Calculated properties

| Formula | Space group | Theory | Remark | Directionally averaged hole effective mass (harmonic mean) [m_e] |
|---|---|---|---|---|
| InAl2B2Sb4P | #44 | r2SCAN | - | 0.175 |
| Al7GaP2As6 | #25 | r2SCAN | doubtful | 0.292 |